formula  case  theory  shortest C–Nb bond length, q = 0 [Å]  displacement of C from the lattice site in charge state 0 [Å]  shortest C–Nb bond length, q = -1 [Å]  displacement of C from the lattice site in charge state -1 [Å]  shortest C–Nb bond length, q = -2 [Å]  displacement of C from the lattice site in charge state -2 [Å]
α-NbO₂  carbon dopant on an oxygen site (C_{O}), 16f position, CN = 3 (Nb), average neighbour distance 2.04 Å  HSE06  1.93  0.17  1.94  0.16  1.90  0.24